Simulation summary

(V_O + 2F) defect near the interface of orthorhombic Hf0.5Zr0.5O2(100) on an amorphous Al2O3 layer, a-Al2O3 side of interface 1, d = 0.0 Å; HISS (remark: one site in one model; a metastable level in HSE06; includes a wider rearrangement of the stack; involves a charge at which the stack's own anions bond to each other; the same calculation in HSE06 missed its lab check); transition level above valence band of orthorhombic Hf0.5Zr0.5O2 (+2/+1) 2.43 eV
O interstitial (O_i) near the interface, o-Hf0.5Zr0.5O2(100) on a-SiO2, 1.6 Å into the orthorhombic Hf0.5Zr0.5O2 from interface 2, bonded to 2 Hf + 1 O + 1 Zr at charge +2, bonded to 1 Hf + 2 Zr at charge -2; DFT-HSE06 (remark: one site in one model; its depth differs with its charge; this method missed its lab check); transition level above valence band of orthorhombic Hf0.5Zr0.5O2 (+2/+1) 0.68 eV; transition level below conduction band of orthorhombic Hf0.5Zr0.5O2 (+2/+1) 4.88 eV; transition level above valence band of amorphous SiO2 (+2/+1) 1.11 eV; transition level below conduction band of amorphous SiO2 (+2/+1) 6.36 eV